- Ir(acac)(CO)2* → Ir(CO)2* + acac* on Ir(211)/NH (7.7 NH per nm²), 1.82 nm² cell, acac: acetylacetonate: rev-vdW-DF2 (remark: this method missed its lab check on clean surfaces' barriers) energy of the transition state relative to the gas-phase reactant -1.86 eV, energy of the transition state less that on the clean surface, both relative to the gas 2.44 eV
- 4H-SiC, vanadium atom occupying a Si lattice site neighboring antisite Si on the C sublattice, 4H polytype, charge +3, Cs symmetry, local vibrational mode: the 3rd highest of 4, mostly of atoms other than the defect's Si, in a phonon gap: DFT-r2SCAN share of the mode's kinetic energy (on a C 1.92 Å from the defect's Si, the higher in share of 2 such) 0.42, share of the mode's kinetic energy (on a nearby C, the higher in share of 2 such) 0.17, share of the mode's kinetic energy (on a C 1.92 Å from the defect's Si, the lower in share of 2 such) 0.11, share of the mode's kinetic energy (on a nearby C, the lower in share of 2 such) 0.04, share of the mode's kinetic energy (on the defect's Si) 0.03
- hydroxylated monoclinic HfO2(001), with 7.6 bridging OH per nm², N atom (bonded to N) of intact adsorbed N2O, coverage 0.95 per nm²: PBEsol ΔSCF on r2SCAN+rVV10 geometries (remark: its lab check passed, but had no case like this; less sure, as electrons probably drifted into a level that the hole pulls down) core-level N 1s binding energy (from the vacuum level of the adsorbate-free surface, calibrated to one measured line) 407.22 eV
- β-Si3N4 (P63/m), vanadium atom occupying a Si lattice site, charge +1: DFT-HSE06 distance from V to N (the 3 nearest N) 1.79 Å, stretching force constant between V and N (the 3 nearest N) 20.6 eV/Å², distance from V to N (the 4th nearest N) 1.80 Å, stretching force constant between V and N (the 4th nearest N) 19.0 eV/Å²
- pristine Pt(111), Cl atom (bonded to 3 Pt of the surface) of the adsorbed product of the step WCl5 → WCl4* + Cl*, coverage 0.94 per nm²: r2SCAN+rVV10 (remark: the program warned about the relaxation's electronic state; the product may have lower forms) shortest bond length Cl-Pt (to the surface) 2.45 Å, longest bond length Cl-Pt (to the surface) 2.49 Å, height above the adsorbate-free surface's top heavy atom 1.8 Å
- Ru(EtCp)2 adsorbed on θ-TaN(0001), with a full layer of NH in the places of the next N, coverage 1.12 per nm², intact: r2SCAN+rVV10 (remark: not checked against measurements; an idealized termination) adsorption energy (negative if bound) -1.05 eV
- H-terminated Si(111) (one H per surface Si atom), band of the C-C stretch of CH3 bonded to C (mixed with the rock of CH3 bonded to C; the higher in wavenumber of 2 such; 3 modes per cell) at the reacting site after the step Si-H* + Hf(NEtMe)4 → Si-Hf(NEtMe)3* + HNEtMe, 1.2 nm² cell: rev-vdW-DF2 (remark: the product may have lower forms) harmonic wavenumber (intensity-weighted mean) 1041 cm-1
- pristine Ni(111), ordered monolayer of the phosphonic acid C11H25O4P (R-PO(OH)2 → RPO3H* + ½ H2, R = 11-hydroxyundecyl), 3.85 molecules per nm², 1 per cell: r2SCAN+rVV10 on rev-vdW-DF2 geometries (remark: not checked against measurements) reaction energy per molecule (from the uncoated surface and the gas, negative if favourable) -2.83 eV, work function of the uncoated surface 5.00 eV